Computed values

Task: estimate the AM05 result for VNbCN (#129).
Answer: density of electronic states g(E) within roughly 0.2 eV on either side of the Fermi level 0.553 states/eV per atom

Task: estimate the r2SCAN result for CdGaSbTe (#160) (+2.25% biaxial strain in the (0001) plane).
Answer: strain energy 8.703 meV/atom and average in-plane normal stress (+ tensile, − compressive) 1.829 GPa

Task: estimate the optB88-vdW result for CdAt₂ (#166) (at 0.5 GPa).
Answer: V/N 40 Å³/atom

Task: estimate the r²SCAN+D3(BJ) result for K₂NaIrH₆ (#225).
Answer: V/N 13 Å³/atom